Crystal & Symmetry & Method & Energy of formation [eV per atom] \\
\hline
W2MoN3 & Amm2, no. 38 & BLYP & -0.3 \\
W2CrO9 & P4/mmm, no. 123 & GGA-PBEsol & -1.9 \\